compound & symmetry & case & method & ionization potential [eV] & measured \\
\hline
wurtzite InP(11-20) slab & P6_3mc, No. 186 & 4.2 Å slab & r2SCAN & 5.79 & InP (phase not stated): ionisation energy 5.69 eV (photothreshold) \\